Simulation summary

CsInUBr6 (space group P-31c) | r2SCAN+U | mean Bader effective charge QB of Cs: 0.89 e | mean Bader effective charge QB of In: 0.78 e | mean Bader effective charge QB of U: 2.26 e | mean Bader effective charge QB of Br: -0.65 e
Mg2GaPN4 (space group Pmn21) | DFT-r2SCAN | mean Bader effective charge QB of Mg: 1.70 e | mean Bader effective charge QB of Ga: 1.65 e | mean Bader effective charge QB of P: 3.53 e | mean Bader effective charge QB of N: -2.14 e
K3La2AcS6 (space group C2/m) | r2SCAN+rVV10 | mean Bader effective charge QB of K: 0.81 e | mean Bader effective charge QB of La: 1.93 e | mean Bader effective charge QB of Ac: 2.06 e | mean Bader effective charge QB of S: -1.39 e
Ba2SrMg2 (space group Cmmm) | DFT-r2SCAN | mean Bader effective charge QB of Ba: 0.67 e | mean Bader effective charge QB of Sr: 1.13 e | mean Bader effective charge QB of Mg: -1.23 e
HoPt (space group Pnma) | DFT-r2SCAN | mean Bader effective charge QB of Ho: 1.64 e | mean Bader effective charge QB of Pt: -1.64 e
Ba4FeTa10O30 (space group Imm2) | r2SCAN+U | mean Bader effective charge QB of Ba: 1.65 e | mean Bader effective charge QB of Fe: 1.50 e | mean Bader effective charge QB of Ta: 3.06 e | mean Bader effective charge QB of O: -1.29 e
CaZn4Ga3 (space group P4/mmm) | DFT-r2SCAN | mean Bader effective charge QB of Ca: 1.40 e | mean Bader effective charge QB of Zn: 0.00 e | mean Bader effective charge QB of Ga: -0.47 e
Sr2SnSi (space group Amm2) | DFT-r2SCAN | mean Bader effective charge QB of Sr: 1.32 e | mean Bader effective charge QB of Sn: -1.23 e | mean Bader effective charge QB of Si: -1.41 e
K2Y4Cu4Se9 (space group C2/m) | DFT-r2SCAN | mean Bader effective charge QB of K: 0.82 e | mean Bader effective charge QB of Y: 1.94 e | mean Bader effective charge QB of Cu: 0.34 e | mean Bader effective charge QB of Se: -1.20 e
Cs2Sc2PaTe6 (space group C2/m) | r2SCAN+rVV10 | mean Bader effective charge QB of Cs: 0.78 e | mean Bader effective charge QB of Sc: 1.71 e | mean Bader effective charge QB of Pa: 1.92 e | mean Bader effective charge QB of Te: -1.15 e
Rb3TbY2S6 (space group C2/m) | r2SCAN+rVV10 | mean Bader effective charge QB of Rb: 0.80 e | mean Bader effective charge QB of Tb: 1.96 e | mean Bader effective charge QB of Y: 2.04 e | mean Bader effective charge QB of S: -1.41 e
MnNiRhSn (space group I-4m2) | DFT-r2SCAN | mean Bader effective charge QB of Mn: 0.76 e | mean Bader effective charge QB of Ni: -0.26 e | mean Bader effective charge QB of Rh: -0.93 e | mean Bader effective charge QB of Sn: 0.43 e
Ca4ScGa5 (space group P4/mmm) | DFT-r2SCAN | mean Bader effective charge QB of Ca: 1.30 e | mean Bader effective charge QB of Sc: 1.41 e | mean Bader effective charge QB of Ga: -1.32 e
LaPt2Zn5 (space group Immm) | DFT-r2SCAN | mean Bader effective charge QB of La: 1.63 e | mean Bader effective charge QB of Pt: -1.32 e | mean Bader effective charge QB of Zn: 0.20 e
Rb2KSbCl6 (space group P21/c) | r2SCAN+rVV10 | mean Bader effective charge QB of Rb: 0.87 e | mean Bader effective charge QB of K: 0.85 e | mean Bader effective charge QB of Sb: 1.71 e | mean Bader effective charge QB of Cl: -0.72 e
TiNiBi (space group Pmma) | r2SCAN+rVV10 | mean Bader effective charge QB of Ti: 1.38 e | mean Bader effective charge QB of Ni: -1.05 e | mean Bader effective charge QB of Bi: -0.33 e
LaAuTe2 (space group Pm) | r2SCAN+rVV10 | mean Bader effective charge QB of La: 1.72 e | mean Bader effective charge QB of Au: -0.58 e | mean Bader effective charge QB of Te: -0.57 e
Ta4Nb5W2 (space group P-1) | DFT-r2SCAN | mean Bader effective charge QB of Ta: 0.11 e | mean Bader effective charge QB of Nb: 0.22 e | mean Bader effective charge QB of W: -0.77 e
TiNbPd2 (space group P4/mmm) | DFT-r2SCAN | mean Bader effective charge QB of Ti: 1.24 e | mean Bader effective charge QB of Nb: 0.79 e | mean Bader effective charge QB of Pd: -1.02 e
NaMg4Bi3 (space group R-3m) | r2SCAN+rVV10 | mean Bader effective charge QB of Na: 0.84 e | mean Bader effective charge QB of Mg: 1.50 e | mean Bader effective charge QB of Bi: -2.28 e
ZnCoRhO4 (space group Imma) | r2SCAN+U | mean Bader effective charge QB of Zn: 1.34 e | mean Bader effective charge QB of Co: 1.51 e | mean Bader effective charge QB of Rh: 1.37 e | mean Bader effective charge QB of O: -1.05 e
PtTe5 (space group Cmmm) | r2SCAN+rVV10 | mean Bader effective charge QB of Pt: -0.40 e | mean Bader effective charge QB of Te: 0.08 e
Ca2Au7Al3 (space group P2/m) | DFT-r2SCAN | mean Bader effective charge QB of Ca: 1.48 e | mean Bader effective charge QB of Au: -1.10 e | mean Bader effective charge QB of Al: 1.59 e
IrIn2Ga (space group I41/amd) | DFT-r2SCAN | mean Bader effective charge QB of Ir: -1.46 e | mean Bader effective charge QB of In: 0.55 e | mean Bader effective charge QB of Ga: 0.36 e